compound; space group; case; method; remark; result
tetragonal BaGa; I4/mmm, #139; -; PBEsol; -; density of states N(E) averaged over approximately E_F ± 0.4 eV 0.713 states/eV per atom
hexagonal Al2C; P63/mmc, #194; point defect Pb(Al), 1/36 substitution; vdW-DF3-opt2; -; density of states N(E) averaged over approximately E_F ± 0.4 eV 0.121 states/eV per atom
triclinic Ir4Rh6NiPt3; P1, #1; -; HISS; -; "density of states N(E) averaged over approximately E_F ± 0.4 eV 0.739 states/eV per atom; energy of mixing ΔE_mix (reference states: Ir2Rh3Pt2 and Ir2Rh3Ni2, both in space group C2/m) -4.026 meV/atom"
tetragonal TiNb2Pt; P42/mmc, #131; point defect Sc(Ti), 1/8 substitution; HSE06; -; density of states N(E) averaged over approximately E_F ± 0.4 eV 0.522 states/eV per atom
orthorhombic MnFe3Pt; Fmm2, #42; -; PBEsol; doubtful: the cells may differ in a second way, such as a distortion that only some of them made, so their differences needn't come from the stated change; "density of states N(E) averaged over approximately E_F ± 0.4 eV 1.063 states/eV per atom; spin polarization P close to the Fermi level -3.12 %; maximum local spin moment 2.996 μB"
monoclinic Ba4In2O; P21/m, #11; point defect C(O), 1/4 substitution; PBEsol; -; density of states N(E) averaged over approximately E_F ± 0.4 eV 0.832 states/eV per atom
triclinic Cr2Ta2C3; P-1, #2; point defect He(i)^{0}, 35 atoms per supercell; PBEsol; doubtful: it relaxed to a cell whose proportions differ from the given one's by over 8%; density of states N(E) averaged over approximately E_F ± 0.4 eV 0.495 states/eV per atom
orthorhombic Ti4GaN2; Cmcm, #63; point defect Al(Ga), 1/6 substitution; HSE06; -; density of states N(E) averaged over approximately E_F ± 0.4 eV 0.337 states/eV per atom
cubic Pd3In; Pm-3m, #221; point defect Cu(In), dopant: Cu, 25%; BEEF-vdW; -; density of states N(E) averaged over approximately E_F ± 0.4 eV 0.893 states/eV per atom
beta′-Mg9Si5; -; point defect In(Mg) (4-fold site), 1/18 substitution; optPBE-vdW; -; density of states N(E) averaged over approximately E_F ± 0.4 eV 0.215 states/eV per atom
cubic MgYCu2; Fm-3m, #225; point defect Ti(Y), 1/8 substitution; BEEF-vdW; -; density of states N(E) averaged over approximately E_F ± 0.4 eV 0.666 states/eV per atom
Nb2Al; I4/mcm; neutral Nb vacancy, 24-atom cell; WC; -; density of states N(E) averaged over approximately E_F ± 0.4 eV 0.784 states/eV per atom
MgWPt2; P4/mmm; Pb substituting for Mg, 1 in 8; HSE06; -; density of states N(E) averaged over approximately E_F ± 0.4 eV 0.410 states/eV per atom
NbMo3S2Se6; P-6m2; I substituting for Se (site 3 of 3), 1 in 18; r²SCAN+D3(BJ); -; density of states N(E) averaged over approximately E_F ± 0.4 eV 0.339 states/eV per atom
tetragonal TaNb14Sb; P4/mmm, #123; -; r²SCAN+SOC; -; density of states N(E) averaged over approximately E_F ± 0.4 eV 1.105 states/eV per atom
Ti8In2C3N3; P-3m1; W substituting for Ti (next to 6 C), 12.5% W; PBEsol; -; density of states N(E) averaged over approximately E_F ± 0.4 eV 0.401 states/eV per atom
HfTi5N5; C2/m; Zr substituting for Ti (site 1 of 3), 10% Zr; PBEsol; -; density of states N(E) averaged over approximately E_F ± 0.4 eV 0.452 states/eV per atom
triclinic Sr3AuSn3; P-1, #2; -; r²SCAN+D3(BJ)-ATM+SOC; -; density of states N(E) averaged over approximately E_F ± 0.4 eV 0.283 states/eV per atom
GaGeSb; R-3m; neutral Ga-on-Sb antisite, 24-atom cell; HSE06; -; density of states N(E) averaged over approximately E_F ± 0.4 eV 0.176 states/eV per atom
trigonal ZrNbMn4; P-3m1, #164; -; MS1; doubtful: the cells may be in different spin or electronic states, so their differences needn't come from the stated change; density of states N(E) averaged over approximately E_F ± 0.4 eV 1.011 states/eV per atom
triclinic Hf5C3Sn2; P-1, #2; point defect V(C)^{0} (site 1 of 2), 30 atoms per supercell; HSE06; -; density of states N(E) averaged over approximately E_F ± 0.4 eV 0.289 states/eV per atom
SrFe2P4; I4/mmm; Se substituting for P, 1 in 16; PBEsol; -; density of states N(E) averaged over approximately E_F ± 0.4 eV 0.566 states/eV per atom
tetragonal Zr5AgIn4; P4/mmm, #123; point defect Cd(In) (site 1 of 2), 1/16 substitution; SOGGA11; -; density of states N(E) averaged over approximately E_F ± 0.4 eV 0.691 states/eV per atom
monoclinic Mn3FeAl2B4; Cm, #8; -; PBEsol; -; "density of states N(E) averaged over approximately E_F ± 0.4 eV 0.540 states/eV per atom; spin polarization P close to the Fermi level 17.12 %; maximum local spin moment 1.169 μB; energy of mixing ΔE_mix (reference states: Mn2AlB2 and Fe2AlB2, both in space group Cmmm) 3.257 meV/atom"